{"formula": "InMe3 adsorbed on bare diamond(100), with symmetric dimers (2×1)", "case": "coverage 0.99 per nm², reacted: split into InCH3 (on C) and 2 × CH3 (on C), 2 In-C bonds opened", "xc": "r2SCAN+rVV10", "min. d(In–C), adsorbate In to surface C [Å]": 2.26, "minimum C_ads–C_surf bond length [Å]": 1.53}